rhombohedral lithium bifluoride (space group R-3m, No. 166), holes by HSE06 + spin-orbit coupling => peak thermoelectric power factor per relaxation time at 300 K 49 ×10¹⁰ W/(m K² s), peak thermoelectric power factor per relaxation time at 600 K 71 ×10¹⁰ W/(m K² s), peak thermoelectric power factor per relaxation time at 900 K 77 ×10¹⁰ W/(m K² s)
C6H16AuBF4N4 (space group C2/c) by r²SCAN+rVV10 => principal EFG component Vzz at the Au site -96.8 ×10²¹ V/m², asymmetry parameter η of the Au EFG tensor 0.07, size of the Au NMR quadrupolar coupling CQ 1280 MHz, max. NQR freq. (Au) 641 MHz, principal EFG component Vzz at the B site 0.02 ×10²¹ V/m²